Calculated properties

compound & space group & case & functional & remark & ⁹⁹Tc quadrupole coupling χ = eQV_zz/h [MHz] & η \\
\hline
monoclinic ZrO2 & P21/c & Tc on Zr's site, charge +2, spin 1/2, about C1 symmetry, nucleus: Tc with 7 O at 1.81 to 2.34 Å, part of the defect and with the most spin & HSE06 hybrid DFT & not checked against measurements & 65.2 & 0.59 \\